{"formula": "the gas-phase dissociative ionization e⁻ + Co(CO)2(NO)(NH3) → Co(CO)(NO)(NH3) + CO⁺ + 2 e⁻", "xc": "ωB97M-V//ωB97X-D3(BJ)", "remark": "not checked against measurements; spin-contaminated", "thermochemical threshold energy at 0 K [eV]": 15.22}
{"formula": "Cu(111) (clean surface)", "case": "reaction [C2H3O2]* + MoCl5 → Cl* + [C2H3O2]MoCl4* at a full inhibitor layer of acetic acid (bound by AcOH → C2H3O2* + ½ H2; 6.7 per nm²), less one molecule per cell,, 1.48 nm² cell", "xc": "optB88-vdW//r²SCAN+rVV10", "remark": "not checked against measurements; from a constrained structure, not a true saddle; the top may be a constrained point on the way into the layer", "transition-state energy (relative to the separated reactants) [eV]": -0.76}